First-principles data

formula	method	remark	height of Ag above the clean surface's top atoms [Å]	displacement of Ag from the lattice site [Å]	distance from Ag to the nearest Si [Å]	distance from Ag to the nearest Mo [Å]	Bader charge of Ag [e]	largest displacement of a host atom [Å]
silver replacing one silicon atom 4.5 Å beneath the tetragonal MoSi₂(110) surface terminated by molybdenum and silicon	rev-vdW-DF2	run without spin, though it may be magnetic	-4.53	0.06	2.58	2.71	-0.42	0.16